At the DFT-r2SCAN level, the (110) face of MgAgBi intermetallic [F-43m] (11.7 Å film) shows a surface energy of 0.6 J/m2.